ScMn2Ge2 (I4/mmm); r2SCAN; lightness (L*) 75; a* value -2; b* 1; CIELAB chroma 2
Cd2PbAs2 (P-3m1, no. 164); r2SCAN+rVV10; optical reflectivity R at 450 nm 62 %; optical reflectivity R at 550 nm 58 %; optical reflectivity R at 633 nm 54 %; optical reflectivity R at 650 nm 55 %
Sr5Si2N6 (C2/c, no. 15); r2SCAN; E_hull 0.0 meV per atom; cohesive energy (E_coh) 4.82 eV atom⁻¹; mass density 4.45 g/cc
Ti2Ag (Cmcm); r2SCAN; average net Bader charge per Ti atom 0.46 e; average net Bader charge per Ag atom -0.93 e
CoTiSe4 (P2/m, no. 10); r2SCAN+rVV10; average volume of cobalt atoms by Bader partitioning 10.3 Å^3; average volume of titanium atoms by Bader partitioning 9.3 Å^3; average volume of selenium atoms by Bader partitioning 25.7 Å^3
La6AuGa (I4/mmm, no. 139); r2SCAN; average net Bader charge per La atom 0.49 e; average net Bader charge per Au atom -1.55 e; average net Bader charge per Ga atom -1.38 e
Sr2Co3O8 (P-1, no. 2); r2SCAN+U; K0 134 GPa
Th2AuSi3 (P-6m2, no. 187); r2SCAN; Th 6d PDOS at EF (states/eV/Th atom) 0.38; Th 5f PDOS at EF (states/eV/Th atom) 0.30; Au 5d PDOS at EF (states/eV/Au atom) 0.047; Si 3p PDOS at EF (states/eV/Si atom) 0.15